Q: What does r2SCAN meta-GGA give for Y4Mg3In in R-3m?
A: The mean Bader charge (Y) is 1.15 e, the mean Bader charge (Mg) is -0.73 e and the mean Bader charge (In) is -2.42 e.

Task: estimate the r2SCAN meta-GGA result for Mg6Au5Zn in Immm.
Answer: mean Bader charge (Mg) 1.61 e, mean Bader charge (Au) -1.79 e and mean Bader charge (Zn) -0.72 e

Q: What does r2SCAN meta-GGA give for Ba2PrNbO6 in R-3?
A: The mean Bader charge (Ba) is 1.58 e, the mean Bader charge (Pr) is 2.17 e, the mean Bader charge (Nb) is 2.87 e and the mean Bader charge (O) is -1.37 e.

Q: What does r²SCAN+rVV10 give for monoclinic Ag₃Bi₂Sr in C2/m?
A: The mean Bader charge (Sr) is 1.39 e, the mean Bader charge (Ag) is -0.16 e and the mean Bader charge (Bi) is -0.45 e.